Simulation summary

crystal  space group  system  functional  remark  result
CuNiCoAl  Pmmm  -  HSE03  doubtful  volume 12.0 Å³/atom
CuSO3  C2/m  point defect Se(O) (2-fold site), site fraction 1/18  r²SCAN+D3(BJ)  -  unit-cell edge length a 6.641 Å; cell length b 6.929 Å; cell parameter along the c axis 6.862 Å; average nearest-neighbor distance at the doped site 2.225 Å; relative change in volume per atom 7.403 %
W2S3Te  -  sheet  HSE06+SOC  doubtful  conduction band minimum below the vacuum level 4.12 eV
Sn2SbSe4  Fdd2  (100) face, thickness t = 3.5 Å  HSE06  -  near-Fermi-level density of states (DOS, window half-width ≈ 0.2 eV) 0.228 states/eV per atom
Ba2P7Br  P21/m  neutral P vacancy (site 5 of 5), 40-atom cell, from the pure elements  PBEsol  -  formation energy E_f 1.60 eV
IrSF  P3m1  2D form, 4 monolayers  r²SCAN+D3(BJ)  doubtful  conduction band minimum below the vacuum level 3.86 eV
InGa2AlP4  P1  neutral In-on-Al antisite, 48-atom cell  AK13  -  computed maximum gap around the Fermi energy 2.116 eV; computed energy gap between occupied and unoccupied states 2.116 eV
V4WRu  P4/mmm  (110) surface, 8.4 Å film  r²SCAN  -  specific surface energy 3.06 J/m2